compound & space group & system & method & remark & result \\
\hline
Li5CdCu4 & Cmmm & - & r²SCAN & - & average DOS within approximately ±0.2 eV of the Fermi level 0.273 states/eV per atom \\
BaSrIn & F-43m & - & HISS & - & average DOS within approximately ±0.2 eV of the Fermi level 1.419 states/eV per atom; Fermi-surface average of vF 1.876 10⁵ m/s; Hill-averaged shear modulus GH 6.65 GPa; VRH Young's modulus 17.73 GPa; single-crystal elastic constant C11 31.97 GPa; single-crystal elastic constant C12 10.55 GPa \\
MoV2TaC4 & R3m & - & r²SCAN+SOC & - & average DOS within approximately ±0.2 eV of the Fermi level 0.412 states/eV per atom \\
MoGe2C3 & P3m1 & - & MS2 & - & average DOS within approximately ±0.2 eV of the Fermi level 0.209 states/eV per atom \\
ordered Al0.75In0.25Se & Pm-3m & -0.8% uniaxial strain along [110] & r²SCAN & doubtful & average DOS within approximately ±0.2 eV of the Fermi level 0.463 states/eV per atom \\
Pd2In3 & P-3m1 & -1.2% uniaxial strain along [0001] & HSE & - & average DOS within approximately ±0.2 eV of the Fermi level 0.229 states/eV per atom; E_strain 1.554 meV/atom; uniaxial stress (tension positive) -2.382 GPa \\
ordered Sn0.5Ge0.5 & P-6m2 & +1.5% uniaxial strain along [0001] & DFT-LDA & - & average DOS within approximately ±0.2 eV of the Fermi level 0.043 states/eV per atom; E_strain 2.312 meV/atom; uniaxial stress (tension positive) 1.791 GPa \\
PdNb2S4Se2 & C2/m & +1% uniaxial strain along [010] & vdW-DF-cx & - & average DOS within approximately ±0.2 eV of the Fermi level 0.172 states/eV per atom \\
TiTe & P-6m2 & - & HSE & - & average DOS within approximately ±0.2 eV of the Fermi level 0.186 states/eV per atom; Fermi-surface average of vF 2.654 10⁵ m/s \\
TiNi2Cu & I-4m2 & - & DFT-LDA & - & average DOS within approximately ±0.2 eV of the Fermi level 0.351 states/eV per atom; Fermi-surface average of vF 4.326 10⁵ m/s \\
Ni4MnGe3 & Im-3m & - & r²SCAN+SOC & not the ground state & average DOS within approximately ±0.2 eV of the Fermi level 0.399 states/eV per atom; maximum spin magnetic moment on a single atom 3.851 μ_B; maximum absolute local orbital moment 0.010 μ_B \\
TaW5 & Cmmm & -2.4% uniaxial strain along [001] & r²SCAN+D3(BJ) & - & average DOS within approximately ±0.2 eV of the Fermi level 0.333 states/eV per atom; E_strain 10.83 meV/atom; uniaxial stress (tension positive) -9.121 GPa \\
Ta3Cr2 & I4/mmm & - & r²SCAN & - & average DOS within approximately ±0.2 eV of the Fermi level 1.149 states/eV per atom \\
Mo2Al2C & P63/mmc & - & BEEF-vdW & - & average DOS within approximately ±0.2 eV of the Fermi level 0.387 states/eV per atom \\
LaCuGaAl2 & Imm2 & - & GGA-PBEsol & - & average DOS within approximately ±0.2 eV of the Fermi level 0.275 states/eV per atom; Hill-averaged shear modulus GH 54.40 GPa; VRH Young's modulus 135.2 GPa; Drude plasma energy ħω_p averaged over directions 4.307 eV; orientationally averaged ρλ figure of merit 19.87 10⁻¹⁶ Ω m²; Hill-averaged Poisson ratio 0.242 \\
Nb3Se2Te4 & P3m1 & - & MVS & - & average DOS within approximately ±0.2 eV of the Fermi level 0.967 states/eV per atom \\
In2Se (indium(I) selenide) & P-3m1 & - & optB86b-vdW & - & average DOS within approximately ±0.2 eV of the Fermi level 0.298 states/eV per atom; Fermi-surface average of vF 8.272 10⁵ m/s \\
YNi3Si2 & Cmmm & - & r²SCAN & - & average DOS within approximately ±0.2 eV of the Fermi level 0.570 states/eV per atom; Drude plasma energy ħω_p averaged over directions 4.796 eV; orientationally averaged ρλ figure of merit 10.36 10⁻¹⁶ Ω m² \\
Ag2NiAl3 & P4/mmm & - & optB88-vdW & - & average DOS within approximately ±0.2 eV of the Fermi level 0.289 states/eV per atom \\
InZn & I41/amd & - & HSEsol & - & average DOS within approximately ±0.2 eV of the Fermi level 0.324 states/eV per atom; Fermi-surface average of vF 16.25 10⁵ m/s \\
MoRh2 & Cmcm & - & HISS & - & average DOS within approximately ±0.2 eV of the Fermi level 0.572 states/eV per atom \\
Ta3In & P4/mmm & - & GGA-PBEsol & - & average DOS within approximately ±0.2 eV of the Fermi level 0.556 states/eV per atom; Fermi-surface average of vF 3.682 10⁵ m/s; Hill-averaged shear modulus GH 80.21 GPa; VRH Young's modulus 207.8 GPa; single-crystal elastic constant C11 255.1 GPa; single-crystal elastic constant C12 151.8 GPa \\
In4AsP2Te & Cmmm & - & DFT-LDA & - & average DOS within approximately ±0.2 eV of the Fermi level 0.443 states/eV per atom \\
Na2Ga2S3Se & P3m1 & at 3 GPa & optB88-vdW & - & average DOS within approximately ±0.2 eV of the Fermi level 0.513 states/eV per atom \\